formula & symmetry & case & method & remark & result \\
\hline
TiGeSi & F222 & - & GGA-PBEsol & - & density of states within about 0.4 eV of the Fermi energy 0.376 states/eV per atom \\
Mo3SiC4 & P-43m & - & GGA-PBEsol & - & density of states within about 0.4 eV of the Fermi energy 0.661 states/eV per atom \\
MgPt2In3 & R3m & - & GGA-PBE & - & density of states within about 0.4 eV of the Fermi energy 0.380 states/eV per atom \\
NbHfC2 & P4/mmm & neutral antisite niobium on the hafnium sublattice (Nb_Hf), periodic cell with 32 atoms & GGA-PBEsol & - & density of states within about 0.4 eV of the Fermi energy 0.287 states/eV per atom \\
Pt2SnSe6 & C2/m & selenium-site chlorine (Cl_Se) (next to 3 Pt), 1-in-18 replacement & vdW-DF-cx & doubtful & density of states within about 0.4 eV of the Fermi energy 0.187 states/eV per atom \\
Hf2CN & P-1 & - & r²SCAN & - & density of states within about 0.4 eV of the Fermi energy 0.210 states/eV per atom \\
Al8MoTi3 & Imm2 & neutral vacant aluminum site (Va_Al) (site 1 of 8), periodic cell with 24 atoms & r²SCAN & - & density of states within about 0.4 eV of the Fermi energy 0.478 states/eV per atom \\
TiZrN & Cmmm & - & r²SCAN & - & density of states within about 0.4 eV of the Fermi energy 0.505 states/eV per atom \\
R8 germanium & - & phosphorus on a lattice site (P_Ge) (site 2 of 2), 1-in-32 replacement & r²SCAN & - & density of states within about 0.4 eV of the Fermi energy 0.166 states/eV per atom \\
CaAl2Si2 & P-3m1 & neutral Si vacancy, under +1% of biaxial strain in the (0001) plane, 30-atom cell & DFT-LDA & - & density of states within about 0.4 eV of the Fermi energy 0.226 states/eV per atom \\
MoWB4 & R3m & neutral vacant boron site (Va_B) (site 3 of 4), periodic cell with 24 atoms & r²SCAN & - & density of states within about 0.4 eV of the Fermi energy 0.270 states/eV per atom \\
InMg4Sb & R-3m & neutral antisite magnesium on the indium sublattice (Mg_In), periodic cell with 24 atoms & GGA-PBEsol & - & density of states within about 0.4 eV of the Fermi energy 0.277 states/eV per atom \\
NbHf5C6 & C2/m & - & BLYP & - & density of states within about 0.4 eV of the Fermi energy 0.188 states/eV per atom \\
TaMoS2Se2 & P3m1 & P substituting for S (next to 3 Mo), under -1.5% of biaxial strain in the (0001) plane, 1 in 8 & rev-vdW-DF2 & doubtful & density of states within about 0.4 eV of the Fermi energy 0.476 states/eV per atom \\
CoTiSi & P-62m & - & r2SCAN+rVV10 & - & density of states within about 0.4 eV of the Fermi energy 0.659 states/eV per atom \\
Ta3V3B4 & P2/m & neutral Ta vacancy (12-fold site), 30-atom cell & r²SCAN & - & density of states within about 0.4 eV of the Fermi energy 0.424 states/eV per atom \\
PtPdNi2Si4 & Pm & - & GGA-PBE & - & density of states within about 0.4 eV of the Fermi energy 0.304 states/eV per atom \\
tr3-calcium disilicide & - & neutral vacant calcium site (Va_Ca), biaxial ε∥ = -1.2% on (0001), 48 atoms/cell & WC & - & density of states within about 0.4 eV of the Fermi energy 0.186 states/eV per atom \\
NbTa3S7Se & P3m1 & neutral vacant sulfur site (Va_S) (site 5 of 7), periodic cell with 36 atoms & PBE+D3(BJ) & - & density of states within about 0.4 eV of the Fermi energy 0.591 states/eV per atom \\
lanthanum cuprate & Fmmm & - & r²SCAN & - & density of states within about 0.4 eV of the Fermi energy 0.128 states/eV per atom \\
Sn2Ag2Li2Sb3As & Fmm2 & - & r²SCAN & - & density of states within about 0.4 eV of the Fermi energy 0.174 states/eV per atom \\
NiCoB & Fmmm & -2.4% biaxial strain in the (100) plane, {001} in the parent tetragonal cell & GGA-PBEsol & - & density of states within about 0.4 eV of the Fermi energy 0.867 states/eV per atom; spin polarization near the Fermi level -18.05 %; maximum local spin moment 0.547 Bohr magnetons \\
Hf3TiN4 & I4/mmm & P substituting for N (next to 4 Hf and 2 Ti), 1 in 16 & GGA-PBE & - & density of states within about 0.4 eV of the Fermi energy 0.376 states/eV per atom \\
SnAgLi2 & F-43m & - & LAK & - & density of states within about 0.4 eV of the Fermi energy 0.246 states/eV per atom \\
SnLiSc & F-43m & lithium-site cadmium (Cd_Li), 1-in-8 replacement & GGA-PBE & - & density of states within about 0.4 eV of the Fermi energy 0.276 states/eV per atom \\
Ti2ZrN3 & C2/c & - & SCAN & - & density of states within about 0.4 eV of the Fermi energy 0.402 states/eV per atom \\
Ir7Sc4Si6 & Im-3m & silicon-site antimony (Sb_Si), 1-in-12 replacement & GGA-PBE & - & density of states within about 0.4 eV of the Fermi energy 0.380 states/eV per atom \\
RuBr3 & P63/mcm & neutral H interstitial, 24-atom cell & SCAN & doubtful & density of states within about 0.4 eV of the Fermi energy 0.384 states/eV per atom \\
TaTiSi4 & C2 & - & DFT-LDA & - & density of states within about 0.4 eV of the Fermi energy 0.412 states/eV per atom \\
Z-phase CrNbN & - & chromium-site copper (Cu_Cr), -1.2% equibiaxial strain parallel to (001), Cu doping level 25% & DFT-LDA & - & density of states within about 0.4 eV of the Fermi energy 0.474 states/eV per atom \\
Sb3O7F & Cmmm & - & r²SCAN & - & density of states within about 0.4 eV of the Fermi energy 0.044 states/eV per atom \\
Ga3InTe4 & P3m1 & - & rev-vdW-DF2 & - & density of states within about 0.4 eV of the Fermi energy 0.040 states/eV per atom \\